First-principles data

With r²SCAN, we obtain for Ba3WO6 (space group R-3) a stiffness matrix element C11 of 129 GPa, a stiffness matrix element C12 of 66.3 GPa, a stiffness matrix element C13 of 71.5 GPa, a stiffness matrix element C33 of 115 GPa, a stiffness matrix element C44 of 17.2 GPa and a stiffness matrix element C14 of -1.6 GPa.
With r²SCAN, we obtain for monoclinic Sc6GeC2S3 (space group C2/m, monoclinic) an interband contribution to ε2 at 3 eV of 9.5 and an interband contribution to ε2 at 5 eV of 7.3.
Calculations on LaAg2Zn9 (space group R-3m) with r²SCAN yield a ⟨V_Bader⟩(La) of 21.4 Å³, a ⟨V_Bader⟩(Ag) of 19.9 Å³ and a ⟨V_Bader⟩(Zn) of 15.1 Å³.
With r²SCAN, we obtain for orthorhombic Fe2Al intermetallic (space group Cmcm, orthorhombic) a number of electrons in occupied 3d states per Fe atom of 6.8, an EF-referenced center of mass of the occupied Fe 3d partial DOS of -2.77 eV, a number of electrons in occupied 3p states per Al atom of 2.6 and an EF-referenced center of mass of the occupied Al 3p partial DOS of -3.98 eV.
Calculations on tetragonal Ti3FeNi2 intermetallic (space group P4/mmm, tetragonal) with r²SCAN yield a Ti-3d N(EF) per eV per Ti atom of 0.79, a Fe-3d N(EF) per eV per Fe atom of 0.45 and a Ni-3d N(EF) per eV per Ni atom of 0.57.
With r²SCAN, we obtain for orthorhombic TiCoRhPt intermetallic (space group Pmmm, orthorhombic) a formation enthalpy of -0.7 eV per atom.
Calculations on Sc4SnTe4 (space group C2/m) with r2SCAN+rVV10 yield a volume per atom of 28 Å³/atom.
Calculations on Pt(HF2)F4 (space group C2/m) with r2SCAN+rVV10 yield a ⟨V_Bader⟩(Pt) of 11.2 Å³, a ⟨V_Bader⟩(H) of 0.8 Å³ and a ⟨V_Bader⟩(F) of 14.0 Å³.
Calculations on hexagonal Ba3Mn2HfO9 (barium manganese hafnium oxide) (space group P63/mmc, hexagonal) with r2SCAN+U yield a ⟨V_Bader⟩(Ba) of 21.4 Å³, a ⟨V_Bader⟩(Mn) of 6.7 Å³, a ⟨V_Bader⟩(Hf) of 9.7 Å³ and a ⟨V_Bader⟩(O) of 12.4 Å³.
Calculations on tetragonal CaCuRhF6 (calcium copper rhodium fluoride) (space group P42nm, tetragonal) with r²SCAN yield an ab-plane hole mass of 23 m_e.
Calculations on tetragonal RaHAt (space group P4/nmm, tetragonal) with r2SCAN+rVV10 yield an EFG Vzz (Ra) of 11.2 ×10²¹ V/m², an EFG asymmetry parameter η at the Ra site of 0.00, an EFG Vzz (H) of -0.061 ×10²¹ V/m², an EFG asymmetry parameter η at the H site of 0.00, a size of the H NMR quadrupolar coupling CQ of 0.0042 MHz and a highest H NQR frequency of 0.0032 MHz.
Calculations on triclinic ZrF4·3H2O (space group P-1, triclinic) with r2SCAN+rVV10 yield a stiffness matrix element C11 of 65.5 GPa, a stiffness matrix element C12 of 14.3 GPa, a stiffness matrix element C13 of 34.2 GPa, a stiffness matrix element C22 of 59.4 GPa, a stiffness matrix element C23 of 51.7 GPa and a stiffness matrix element C33 of 101 GPa.
With r²SCAN, we obtain for Mg2CuAl (space group P4mm) a mean atoms-in-molecules (AIM) charge on Mg of 1.02 e, a mean atoms-in-molecules (AIM) charge on Cu of -1.92 e and a mean atoms-in-molecules (AIM) charge on Al of -0.12 e.
Calculations on monoclinic Bi3(O2)(PO4)3 (space group C2, monoclinic) with HSE06 yield a theoretical smallest direct gap of 4.59 eV and a theoretical Eg^SOC of 4.54 eV.
With r²SCAN, we obtain for cubic Tb3Ga5O12 (terbium gallium oxide) (space group Ia-3d, cubic) an EFG Vzz (O) of 6.05 ×10²¹ V/m², an EFG asymmetry parameter η at the O site of 0.64, a size of the O NMR quadrupolar coupling CQ of 3.75 MHz and a highest O NQR frequency of 1.05 MHz.
With r²SCAN, we obtain for Lu2TlC (space group P63/mmc) an EFG Vzz (Lu) of 6.67 ×10²¹ V/m², an EFG asymmetry parameter η at the Lu site of 0.00, a size of the Lu NMR quadrupolar coupling CQ of 563 MHz, a highest Lu NQR frequency of 121 MHz, an EFG Vzz (Tl) of -83.3 ×10²¹ V/m² and an EFG asymmetry parameter η at the Tl site of 0.00.